HSE06 on r²SCAN geometries run on amorphous InGaZnO4 of low density (4.75 g/cm³), O atom (bonded to 3 In and 1 Zn; 2.58 Å from the defect) at an O vacancy (charge +2; the missing O was bonded to 3 In; nearest metals In at 2.2 Å, In at 2.3 Å, In at 2.6 Å, Ga at 3.3 Å and Zn at 3.7 Å) (remark: such values missed their lab check; a learned potential made the glass; includes a lasting rearrangement of the glass; the sign means little, as η is near 1) finished: NQCC C_Q for ¹⁷O = 1.90 MHz